ZrTiPd2Cu2Al2 [No. 115] by r²SCAN (remark: metallic, and in good metals electrons carry most of the heat) -> Wiedemann–Franz electronic thermal conductivity at 300 K 16 W/(m K), B/G 3.43, P-wave velocity VP 5.42 km s⁻¹, sound velocity vT (shear mode) 2.48 km s⁻¹, average sound velocity 2.80 km s⁻¹, Debye temperature 337 K, κL,min 0.95 W/(m K)
Sc2Zr2Ag [No. 139] by r²SCAN (remark: metallic, and in good metals electrons carry most of the heat) -> Wiedemann–Franz electronic thermal conductivity at 300 K 8.8 W/(m K), B/G 2.70, P-wave velocity VP 4.60 km s⁻¹, sound velocity vT (shear mode) 2.29 km s⁻¹, average sound velocity 2.57 km s⁻¹, Debye temperature 272 K, κL,min 0.65 W/(m K)
V4W [No. 166] by r²SCAN (remark: metallic, and in good metals electrons carry most of the heat) -> Wiedemann–Franz electronic thermal conductivity at 300 K 33 W/(m K), B/G 3.22, P-wave velocity VP 5.31 km s⁻¹, sound velocity vT (shear mode) 2.49 km s⁻¹, average sound velocity 2.80 km s⁻¹, Debye temperature 348 K, κL,min 0.99 W/(m K)
Hf2Ni [No. 140] by r²SCAN (remark: metallic, and in good metals electrons carry most of the heat) -> Wiedemann–Franz electronic thermal conductivity at 300 K 6.5 W/(m K), B/G 5.85, P-wave velocity VP 3.62 km s⁻¹, sound velocity vT (shear mode) 1.35 km s⁻¹, average sound velocity 1.53 km s⁻¹, Debye temperature 175 K, κL,min 0.52 W/(m K)
TiV2Ru [No. 71] by r²SCAN (remark: metallic, and in good metals electrons carry most of the heat) -> Wiedemann–Franz electronic thermal conductivity at 300 K 75 W/(m K), B/G 2.07, P-wave velocity VP 6.79 km s⁻¹, sound velocity vT (shear mode) 3.68 km s⁻¹, average sound velocity 4.11 km s⁻¹, Debye temperature 508 K, κL,min 1.4 W/(m K)
Zr2NiAs2 [No. 194] by r²SCAN (remark: metallic, and in good metals electrons carry most of the heat) -> Wiedemann–Franz electronic thermal conductivity at 300 K 18 W/(m K), B/G 2.00, P-wave velocity VP 5.75 km s⁻¹, sound velocity vT (shear mode) 3.15 km s⁻¹, average sound velocity 3.51 km s⁻¹, Debye temperature 402 K, κL,min 0.99 W/(m K)
Zr2Cu2GeSiAs2 [No. 115] by r²SCAN (remark: metallic, and in good metals electrons carry most of the heat) -> Wiedemann–Franz electronic thermal conductivity at 300 K 41 W/(m K), B/G 1.63, P-wave velocity VP 5.76 km s⁻¹, sound velocity vT (shear mode) 3.35 km s⁻¹, average sound velocity 3.72 km s⁻¹, Debye temperature 436 K, κL,min 1.1 W/(m K)
MgPd5Te [No. 123] by r²SCAN (remark: metallic, and in good metals electrons carry most of the heat) -> Wiedemann–Franz electronic thermal conductivity at 300 K 34 W/(m K), B/G 2.72, P-wave velocity VP 4.59 km s⁻¹, sound velocity vT (shear mode) 2.28 km s⁻¹, average sound velocity 2.56 km s⁻¹, Debye temperature 296 K, κL,min 0.77 W/(m K)
ScTaC2 [R-3m] by r²SCAN (remark: metallic, and in good metals electrons carry most of the heat) -> Wiedemann–Franz electronic thermal conductivity at 300 K 40 W/(m K), B/G 1.30, P-wave velocity VP 7.47 km s⁻¹, sound velocity vT (shear mode) 4.61 km s⁻¹, average sound velocity 5.09 km s⁻¹, Debye temperature 667 K, κL,min 1.8 W/(m K)
Sc2MoAl3 [R-3m] by r²SCAN (remark: metallic, and in good metals electrons carry most of the heat) -> Wiedemann–Franz electronic thermal conductivity at 300 K 18 W/(m K), B/G 1.48, P-wave velocity VP 7.26 km s⁻¹, sound velocity vT (shear mode) 4.33 km s⁻¹, average sound velocity 4.79 km s⁻¹, Debye temperature 544 K, κL,min 1.3 W/(m K)
LaMgAg2 [No. 166] by r²SCAN (remark: metallic, and in good metals electrons carry most of the heat) -> Wiedemann–Franz electronic thermal conductivity at 300 K 26 W/(m K), B/G 2.69, P-wave velocity VP 3.57 km s⁻¹, sound velocity vT (shear mode) 1.78 km s⁻¹, average sound velocity 2.00 km s⁻¹, Debye temperature 206 K, κL,min 0.48 W/(m K)
Rh6SnSb [Fm-3m] by r²SCAN (remark: metallic, and in good metals electrons carry most of the heat) -> Wiedemann–Franz electronic thermal conductivity at 300 K 24 W/(m K), B/G 2.28, P-wave velocity VP 5.49 km s⁻¹, sound velocity vT (shear mode) 2.89 km s⁻¹, average sound velocity 3.23 km s⁻¹, Debye temperature 389 K, κL,min 1.0 W/(m K)